Calculated properties

## LiLuNiSn (space group F-43m), +2% biaxial strain in the (001) plane, other dimensions held
GGA-PBEsol results
E(ε) − E(0): 8.102 meV atom⁻¹
direction-averaged in-plane stress σ_ip (positive for tension): 4.046 GPa

## V3P (space group Pm-3n)
MS1 results
remark: doubtful: the average over energy may be far from the value at the Fermi level itself, and can even change the other way
DOS within ~0.2 eV of E_F: 0.579 states/eV per atom

## YAuCu (space group I4mm)
GGA-PBEsol results
remark: without LO-TO splitting
maximum zone-center phonon frequency (no LO-TO splitting): 192 1/cm

## PtTa2S4Se2 (space group C2/m)
rVV10 results
remark: without LO-TO splitting
maximum zone-center phonon frequency (no LO-TO splitting): 353 1/cm

## In4Sn4Bi3Sb (space group P-43m)
r²SCAN results
remark: doubtful: the cell and its end members may not have kept one structure
energy relative to the composition-weighted average of InSnBi and InSnSb in their F-43m forms: -0.464 meV atom⁻¹

## WCuAl2 (space group P4/mmm)
PET-OMAD-S (machine-learned potential) results
remark: without LO-TO splitting
maximum zone-center phonon frequency (no LO-TO splitting): 369 1/cm

## TiGeO4 (space group Cmmm), at 5 GPa
SCAN+rVV10 results
volume: 9.7 Å³/atom

## YAlGa (space group P-6m2)
DFT-LDA results
remark: doubtful: it relaxed to a cell whose proportions differ from the given one's by over 8%
bulk modulus B_0: 86 GPa

## AlNbO4 (space group Pnc2), +2.4% uniaxial strain along [100]
GGA-PBEsol results
volume: 10.2 Å³/atom

## CaCu2Sn2 (space group C2/m)
SG4 results
volume: 20.7 Å³/atom

## VSn (space group P213)
PET-OMAD-S (machine-learned potential) results
formation energy per atom: 0.04 eV per atom

## NbSiP (space group P4/nmm)
TPSS results
volume: 15.1 Å³/atom

## Hf3TiP4 (space group P3m1)
r²SCAN results
theoretical band gap E_g: 0.00 eV

## BaCa3Pd (space group Pm-3m)
PET-OMat-S (machine-learned potential) results
remark: without LO-TO splitting
maximum zone-center phonon frequency (no LO-TO splitting): 190 1/cm

## PdSeO3 (space group P2_1/m), -1.6% biaxial strain in the (001) plane
r2SCAN+rVV10 results
distance from palladium to the furthest atom in its first coordination sphere: 2.021 Å

## SnSiGe2 (space group Pmc21)
GGA-PBEsol results
formation energy per atom: 0.06 eV per atom